According to r²SCAN+rVV10, In₂O₃-MgO-SiO₂ glass (molar ratio 38.9:33.3:27.8) (remark: a learned potential made the glass) has a mean Born effective charge (BEC) on indium atoms of 3.16 e, a mean Born effective charge (BEC) on magnesium atoms of 2.11 e, a mean Born effective charge (BEC) on oxygen atoms of -1.97 e and a mean Born effective charge (BEC) on silicon atoms of 3.18 e.

At the r²SCAN+rVV10 level, Si₀.₅₁Al₀.₄₉O₁.₄₆N₀.₂ glass (remark: a learned potential made the glass) shows a mean Born effective charge (BEC) on aluminum atoms of 2.73 e, a mean Born effective charge (BEC) on nitrogen atoms of -2.03 e, a mean Born effective charge (BEC) on oxygen atoms of -1.75 e and a mean Born effective charge (BEC) on silicon atoms of 3.17 e.

According to r²SCAN+rVV10, amorphous Hf58Y20Nb16Zr6 oxide (remark: a learned potential made the glass) has a mean Born effective charge (BEC) on hafnium atoms of 5.02 e, a mean Born effective charge (BEC) on niobium atoms of 5.71 e, a mean Born effective charge (BEC) on oxygen atoms of -2.48 e, a mean Born effective charge (BEC) on yttrium atoms of 4.01 e and a mean Born effective charge (BEC) on zirconium atoms of 5.05 e.

According to r²SCAN+rVV10, La₂O₃-Ta₂O₅-GeO₂ glass (molar ratio 33.1:24.4:42.5) (remark: a learned potential made the glass) has a mean Born effective charge (BEC) on germanium atoms of 3.52 e, a mean Born effective charge (BEC) on lanthanum atoms of 4.24 e, a mean Born effective charge (BEC) on oxygen atoms of -2.26 e and a mean Born effective charge (BEC) on tantalum atoms of 5.37 e.